First-principles data

Crystal, Space group, Method, Elastic constant (C11) [GPa], Elastic constant (C12) [GPa], Elastic constant (C13) [GPa], Elastic constant (C33) [GPa], Elastic constant (C44) [GPa], Elastic constant (C66) [GPa]
tetragonal F1 Na5 O16 Pr4 Si4, "I4̄, #82", r2SCAN, 140, 83.0, 68.1, 148, 48.4, 33.4